Simulation summary

1. reidite (zirconium silicate) (space group I4_1/a), iridium at the zirconium position, 1 in 8: r²SCAN+rVV10 total spin moment m_s of the cell 1 μ_B, largest atomic spin magnetic moment 0.555 μ_B
2. AlCuPt2 (space group P4/mmm), gold at the copper position, 1 in 8: r²SCAN+rVV10 density of states within about 0.4 eV of the Fermi energy 0.202 states/eV per atom
3. VZnO3(100) (space group Pnma), 10.2 Å film: HSE06 electron affinity 5.16 eV
4. SnIn5(10-10) (space group R32), 4.9 Å film: HSE06 (remark: doubtful: it includes the strain energy of another functional's geometry) surface energy σ 0.37 J/m²
5. Cu2Nb, slab cut parallel to the (110) plane, about 10 Å thick ({100} on the underlying cubic axes): vdW-DF-cx density of states within about 0.2 eV of the Fermi energy 0.727 states/eV per atom
6. alpha-nickel molybdate, niobium at the molybdenum position (site 2 of 2), 25% Nb: LDA+U total spin moment m_s of the cell 7 μ_B, largest atomic spin magnetic moment 1.748 μ_B
7. TlVF2, slab cut parallel to the (11-20) plane, about 10 Å thick (on the ordered crystal's own axes), with In for the outermost Tl: HSE06 E_vac − E_F 3.04 eV
8. GaIn2PSb2 (space group P3m1): PBEsol V/N 29.4 Å^3/atom
9. TiZr3Hf4 (space group Pmn2_1): HSE06 computed bandgap 0.00 eV
10. MgPt2Ni (space group P4/mmm), neutral Ni-on-Mg antisite, 32-atom cell: PBEsol density of states within about 0.4 eV of the Fermi energy 0.987 states/eV per atom, spin polarization near E_F -18.76 %, total spin moment m_s of the cell 7.481 μ_B, largest atomic spin magnetic moment 0.634 μ_B
11. Ga2CdSiO6 (space group P-3m1), neutral antisite silicon on the gallium sublattice, 40-atom cell, from the pure elements: r2SCAN (remark: doubtful) E_form -1.18 eV
12. Zn4ScLa (space group F-43m): rev-vdW-DF2 density of states within about 0.4 eV of the Fermi energy 0.753 states/eV per atom
13. CuPtNb(11-20) (space group P-6m2), 4.3 Å film: HSE06 computed bandgap 0.00 eV
14. Fe5Pt5Pd2 (space group C2/m), (100) surface, 18.1 Å film: PBEsol net magnetic moment μ 1.43 μ_B/atom
15. Sn3S4Se2 (space group C2/m), two-dimensional structure, 2 layers: HSE06@PBE ionization potential (IP) 6.62 eV
16. Co7Ga3 (space group C2/m), (110) surface, 7.6 Å film: PBEsol net magnetic moment μ 0.87 μ_B/atom